Calculations on Y2MgPd (P4/mmm, #123) with DFT (r2SCAN) yield a mean Bader charge (Y) of 1.37 e, a mean Bader charge (Mg) of -0.57 e and a mean Bader charge (Pd) of -2.17 e.